Simulation summary

formula & symmetry & case & functional & remark & result \\
\hline
non-crystalline GeS2 & - & one triplet O2 molecule, lowest-energy interstitial site of one cell, centre 3.28 Å from the nearest pristine host atom, shortest contact with the host O···S 3.15 Å, static configuration & r2SCAN+rVV10 & a learned potential made the glass; the search can miss sites where the gas takes an electron or reacts & harmonic wavenumber of the guest with the glass held still (highest mode) 1620 cm-1; harmonic wavenumber of the guest with the glass held still (2nd highest mode) 100 cm-1; harmonic wavenumber of the guest with the glass held still (3rd highest mode) 90 cm-1; harmonic wavenumber of the guest with the glass held still (4th highest mode) 60 cm-1; harmonic wavenumber of the guest with the glass held still (5th highest mode) 50 cm-1; harmonic wavenumber of the guest with the glass held still (6th highest mode) 40 cm-1 \\
Si–Cl bond scission by HF2⁻(aq) in the Si(SiH3)3–Cl cluster representing a halogen-etched Si surface & - & no explicit water beyond the model, etchant concentration 1 mol·L⁻¹, associative mechanism & PBE0-D3(BJ)/SMD//B3LYP-D4 & this method missed its lab check; no saddle was found, so a constrained structure stands in for it; in ωB97M-V/SMD it lies below a neighboring minimum, so is no barrier from that side; with so few waters the separated reactants lie too high, so the etchant seems too reactive & Gibbs energy of the first transition state relative to the separated reactants (Si-F forms and H transfer, 25 °C) 31.4 kJ/mol \\
amorphous In-Zn oxide (In:Zn = 1:3) & - & Zn atom (bonded to 4 O at 1.98 to 2.05 Å) (the higher in coupling of 2 such), defect-free, quenched sample 7 & LAK on r2SCAN geometries & such values missed their lab check; a learned potential made the glass & quadrupole coupling C_Q of ⁶⁷Zn 30.0 MHz \\
SiH2Cl adsorbed on Si-terminated MnP-type RhSi(011) (axes b < a < c) precovered with 4.4 PF3 per nm² & - & periodic surface cell of 1.58 square nanometres & RPBE//rev-vdW-DF2 & the same calculation in rev-vdW-DF2 missed its lab check on clean surfaces; an adsorbed state may be short-lived & change in adsorption energy from the clean surface (positive if weaker) 1.45 eV \\
Mg substituting for the Ga of a Ga dangling bond with three N back-bonds near the interface of Si3N4 on the polar faces of Al0.25Ga0.75N & - & 0.6 Å into Al0.25Ga0.75N from its metal-face (0001) plane, which forms interface 1 with Si3N4 & HISS & one site in one model; a metastable level in HSE06; the defect moves or rebonds away from this site; the same calculation in HSE06 missed its lab check & transition level above valence band of Al0.25Ga0.75N (-1/-2) 3.49 eV \\
a (111) superlattice of perovskite BaTiO3 and CaTiO3 & - & 1 and 1 cation planes in turn, stress-free, space group R3, pseudocubic axes a ≤ b ≤ c & PBEsol on r2SCAN+rVV10 geometries & not checked against measurements & mean Born effective charge of Ti along a 6.28 e; mean Born effective charge of Ti along b 6.28 e; mean Born effective charge of Ti along c 6.28 e; mean Born effective charge of O along a -2.98 e; mean Born effective charge of O along b -2.98 e; mean Born effective charge of O along c -2.98 e \\
first transition state in the aqueous cleavage of the Si-O bond of Si(OH)2-O in the ring Si(OH)2O(SiH2O)2 (a cluster model of strained SiO2) by HF2⁻ with NH4⁺ & - & 3 further explicit waters, etchant at 1 mol/L, its parts already together, associative path; at this point: Si-F forms and H transfer & ωB97M-V/SMD//B3LYP-D4 & - & Si-O Wiberg bond order (bond to the leaving group) 0.69; intrinsic atomic orbital charge on the central Si 1.90 e; intrinsic atomic orbital charge on the leaving O -1.02 e; Si-F Wiberg bond order (forming bond) 0.21 \\
the reaction RuCl4* → RuCl3* + Cl* on Ru(0001) precovered with 7.9 CO per nm² & - & 1.02 nm² cell & optB88-vdW//rev-vdW-DF2 & the same calculation in rev-vdW-DF2 missed its lab check on clean surfaces' barriers & activation barrier from the adsorbed reactant 0.27 eV; energy of the transition state relative to the gas-phase reactant -3.58 eV; energy of the transition state less that on the clean surface, both relative to the gas 2.19 eV \\
third transition state (TS3) on the pathway in which HF2⁻ attacks Si(OH)2F-OSiH3 (a cluster representing SiO2) in water and cleaves its Si–O bond & - & 4 further explicit waters, etchant at 1 mol/L, associative path; at this point: Si-O breaks & B3LYP-D4/C-PCM & - & Si-O distance (bond to the leaving group) 2.201 Å; magnitude of the imaginary frequency 140 cm-1 \\
amorphous SiO_x network with stoichiometry x = 1.5 (represented by Si44O66) & - & reaction Si-O + HCl → Si-Cl + H-O of one molecule with one Si-O bond, for one 1.63 Å Si–O bond selected for low product energy, attacked Si coordinated by 4 O, leaving O by 2 Si, Si–O–Si angle 153° & r2SCAN on r2SCAN+rVV10 geometries & the same calculation in r2SCAN+rVV10 missed its lab check on reaction energies; the glass is a bond-switching model & reaction energy (from the free gas and the empty glass, negative if favourable) 0.04 eV \\
4H-SiC & - & defect pair of a silicon vacancy defect and the oxygen interstitial, h configuration on the Si sublattice, M(q = 0) = 0 μ_B, M(q = -1) = 1 μ_B & DD-r2SCAN & the same atoms are lower as another defect; the spin is unsure; may be a broken-symmetry spin state & transition level above valence band (0/-1) 2.22 eV; transition level below conduction band (0/-1) 1.28 eV \\
BN & F-43m & substitutional nickel on the boron site, net charge 0, spin state S = 3/2, defect symmetry ~Td & PBEsol on HSE06 geometries & - & net spin on all the B atoms 0.12 electrons; net spin on all the N atoms 1.31 electrons; net spin on all the Ni atoms 1.56 electrons \\
P_Si at the coincidence-site interface between C54 TiSi2(001) and TiN(111) terminated by N & - & 1 solute atom/1.38 nm², supercell matching 7:19 surface cells, rotation θ = 4.2°, ε(TiN) = -3.1%, -3.6%, with a < b < c & RPBE & not checked against measurements; an idealized interface, with no sites tried inside the TiN; may depend strongly on the coverage & segregation energy from a substitutional site in bulk TiSi2 (negative if bound) (most stable site) -0.15 eV \\
rutile TiO2 & - & defect pair of substitutional aluminum on the titanium site and the hydrogen interstitial, charge 0, C1 symmetry, local vibrational mode: the highest of 2, mainly a stretch of O-H & RPBE at r2SCAN's lattice & the perfect host has unstable modes in r2SCAN & harmonic wavenumber 3469 cm-1 \\
(110) surface of molybdenum with a 2×1 superstructure of oxygen in threefold hollows at half-monolayer coverage & - & surface Mo atom (bonded to 10 Mo, and to O of the adsorbate; 1.2 Å below the adsorbate-free surface's top heavy atom) beside reacted 2,2,6,6-tetramethyl-3,5-heptanedione (enol) (split into C11H19O2 (on Mo) and H (on O)), areal coverage of 0.55 per square nanometer & r2SCAN+rVV10 & other products may be lower & shortest bond length Mo-Mo 2.58 Å; longest bond length Mo-Mo 3.27 Å; bond length Mo-O (to the adsorbate) 2.27 Å \\
Si-C scission of SiF3-CH2NH2 by undissociated HF in water, modelling a low-k film before or after plasma exposure & - & explicit solvation by 3 further H2O, 1 mol dm⁻³ etchant, by an associative mechanism & PBE0-D3(BJ)/SMD//B3LYP-D4 & this method missed its lab check & Gibbs energy of the reactant complex relative to the separated reactants (25 °C) -5.8 kJ/mol; Gibbs energy of the first transition state relative to the separated reactants (Si-O forms and H transfer, 25 °C) 13.9 kJ/mol; Gibbs energy of the first intermediate relative to the separated reactants (adduct, 25 °C) -50.3 kJ/mol; Gibbs energy of the second transition state relative to the separated reactants (Si-F forms and 3 H transfers, 25 °C) -3.5 kJ/mol; Gibbs energy of the second intermediate relative to the separated reactants (adduct, 25 °C) -46.4 kJ/mol; Gibbs energy of the third transition state relative to the separated reactants (Si-C breaks and H transfer, 25 °C) 50.3 kJ/mol \\
cleavage of SiH2I2* into SiHI2* and H* on the (100) face of Co/Si-terminated CoSi predosed with 2.6 acac per square nanometre & - & 1.56 nm² cell, acac: acetylacetonate & harmonic transition-state theory on optB88-vdW//rev-vdW-DF2 & the same calculation in rev-vdW-DF2 missed its lab check on clean surfaces' barriers & log10 of the backward rate constant in s⁻¹ (300 °C, per site at unit coverages) 10.3; log10 of the reaction probability per collision from the gas (300 °C, if the layer doesn't block it) 0.0 \\
a shorted capacitor of polar (Pca21) Hf0.5Zr0.5O2 (001) between RuAl(110) electrodes & - & 8 cation planes thick, ordered alloy, CsCl-type RuAl strained to fit the film, abrupt single-domain model, polarization counted from cubic fluorite, with 1/2 H added for each outermost cation at its top interface, polarized toward the top interface & PBEsol on r2SCAN+rVV10 geometries & not checked against measurements & out-of-plane electric field in the film (negative if it opposes the polarization) 1.5 MV/cm \\
beta-ZrF4 (100) & - & reaction Zr(tfac)3* + F* + Htfac(g) → Zr(tfac)4* + HF(g) (tfac = trifluoroacetylacetonate) at a top Zr atom (originally bonded to 6 F), in-plane supercell area: 1.54 nm2 & rev-vdW-DF2//r2SCAN+rVV10 & not checked against measurements; a state may be metastable; crowded by its periodic images & reaction energy of the ligand's uptake 0.76 eV \\
O-adsorbed GaAs(110) (θ = 17.7 O/nm², initially adsorbate-free surface) & - & in-plane supercell area: 1.35 nm2 & r2SCAN+rVV10 & a rebuilt layer, which a real surface needn't reach & mean Bader charge (added O bonded to 1 As and 1 Ga, with at least one of those over 0.6 Å above it) -1.26 e; mean O-As bond length (added O bonded to 1 As and 1 Ga, with at least one of those over 0.6 Å above it) 1.739 Å; mean O-Ga bond length (added O bonded to 1 As and 1 Ga, with at least one of those over 0.6 Å above it) 1.855 Å \\
one adsorbed Nb atom on an Rh(100) substrate & - & - & transition-state theory on PBEsol with r2SCAN+rVV10's prefactor & the same calculation in r2SCAN+rVV10 missed its lab check on barriers; the adatom is metastable, as it's lower once it enters or rearranges the surface & rate per path of hopping in the easiest direction (25 °C) 6.8e-07 s⁻¹; rate per path of hopping in the easiest direction (100 °C) 0.0036 s⁻¹; rate per path of hopping in the easiest direction (250 °C) 63 s⁻¹; rate per path of hopping in the easiest direction (400 °C) 14000 s⁻¹ \\
a-InGaO (In:Ga = 1:1) & - & In atom (bonded to 5 O at 2.00 to 2.34 Å), defect-free quenched configuration #6 & r2SCAN with semicore states & such values missed their lab check, which had only other elements; a learned potential made the glass & quadrupole coupling C_Q of ¹¹⁵In -311 MHz \\
ordered GeSe0.75S0.25 & P-1 & ruthenium interstitial, alloy with an ordered atomic arrangement & HSE06 hybrid DFT & - & distance from the Ru atom to its nearest neighbour, Ge (charge +2) 2.35 Å; distance from the Ru atom to its nearest neighbour, Ge (charge +1) 2.37 Å; distance from the Ru atom to its nearest neighbour, Ge (charge 0) 2.36 Å; distance from the Ru atom to its nearest neighbour, S (charge -1) 2.33 Å; distance from the Ru atom to its nearest neighbour, S (charge -2) 2.31 Å \\
alpha-Al2O3 & - & defect pair of substitutional hafnium on the aluminum site and an aluminum vacancy defect, charge +1, spin 3/2, about C1 symmetry, nucleus: O with 4 Al at 1.85 to 2.09 Å, 2.31 Å from the atom with the most spin & DD-PBE0 on HSE06 geometries & the ground state is unsure & isotropic ¹⁷O hyperfine coupling a -11.4 MHz; axial ¹⁷O hyperfine coupling b (A∥ = a + 2b) -7.12 MHz; quadrupole coupling eQVzz/h of ¹⁷O 3.28 MHz; net spin on the atom (in its Voronoi cell) 0.120 electrons \\
amorphous indium gallium zinc oxide with an atomic ratio of In:Ga:Zn = 3:2:1 & - & O atom (bonded to 1 In and 2 Ga; 3.11 Å from the defect) at an O vacancy (charge 0; the missing O was bonded to 1 In and 2 Ga; nearest metals Ga at 1.5 Å, Ga at 1.7 Å, In at 2.7 Å, Ga at 3.3 Å and Zn at 3.6 Å) & r2SCAN meta-GGA & such values missed their lab check; a learned potential made the glass; the sign means little, as η is near 1 & quadrupole coupling C_Q of ¹⁷O 4.48 MHz; field-gradient asymmetry η 0.97 \\
Ni & Fm-3m & self-supporting film (orientation (111), thickness 3 nm), 15-monolayer film, J ∥ [10-1], 300 K & RPBE on rescaled PBEsol geometries & not checked against measurements & ballistic conductance per width (Fermi level shifted by -0.2 eV) 58.8 G₀/nm; ballistic conductance per width (Fermi level shifted by -0.1 eV) 59.8 G₀/nm; ballistic conductance per width (Fermi level shifted by +0.1 eV) 62.2 G₀/nm; ballistic conductance per width (Fermi level shifted by +0.2 eV) 55.6 G₀/nm \\
aqueous conversion of [Co(C10H8N2)(H2O)4]²⁺ (octahedral, quartet, ligand bound by 2 ring N) to [Co(C10H8N2)(H2O)3]²⁺ (trigonal bipyramidal, quartet, ligand bound by 2 ring N) & - & balanced by liquid water; ligand, in any protonation state: 2,2′-bipyridine & r2SCAN-D4/SMD//B3LYP-D4 with no outer waters & not checked against measurements & standard Gibbs energy change at 25 °C 12.7 kJ/mol \\
bare iridium (111) substrate & - & band of the antisymmetric C-H stretch of CH3 bonded to N (the highest in wavenumber of 3 such; 2 modes per cell) at the reacting site after the step Ti(NMe2)4 → Ti(NMe2)3* + NMe2*, slab model with a cell area of 1.0 nm² & GGA-PBEsol & the product may have lower forms & mean length of the stretching bonds 1.100 Å \\
wurtzite AlN & P6_3mc & defect pair of substitutional hafnium on the aluminum site and substitutional scandium on the aluminum site, charge-state-specific ground-state geometry & HSE06 hybrid DFT & not checked against measurements & lowest principal value of the elastic dipole (positive if it expands the crystal) (charge -1, Fermi level at the valence band top) 6.9 eV; middle principal value of the elastic dipole (positive if it expands the crystal) (charge -1, Fermi level at the valence band top) 31.7 eV; highest principal value of the elastic dipole (positive if it expands the crystal) (charge -1, Fermi level at the valence band top) 31.8 eV \\
hydroxylated monoclinic HfO2 (-111) facet with 2.3 terminal OH and 2.3 μ-OH groups per nm² & - & N atom (in C12H30N4W; bonded to 2 C and W, and to Hf of the surface; N-C 1.47 to 1.48 Å, N-W 2.17 Å, N-surface Hf 2.47 Å) of reacted W(NtBu)2(NMe2)2 (turned into C12H31N4OW (with OH from the slab, on Hf and O)), areal coverage of 0.57 per square nanometer & r2SCAN ΔSCF on r2SCAN+rVV10 geometries & its lab check passed, but had no case like this; other products may be lower & core-level N 1s binding energy (from the vacuum level of the adsorbate-free surface, calibrated to one measured line) 402.98 eV \\
a Si dangling bond (backed by three O) near the interface of SiO2 on Si0.75Ge0.25(110) strained to Si & - & 4.3 Å into the amorphous SiO2 from interface 2, total charge 0, reaction: Si-H → bare Si + H on a nearby anion & HSE06 hybrid DFT & one path at one site in one model; this method missed its lab check & forward barrier 3.77 eV \\
Al & Fm-3m & Ru on one Al site paired with F displaced from the center of a second, vacant Al site, 108-site supercell, pair separation 4.35 Å, lattice-site separation 2.82 Å, no common host neighbors, F coordinated by 3 Al & PBEsol on rescaled r2SCAN geometries & the same calculation in r2SCAN missed its lab check on indium's pairs in Cu and Ag; may include binding to the vacancy beside F; may not be converged with the k-mesh & binding energy (positive if they attract) -0.021 eV \\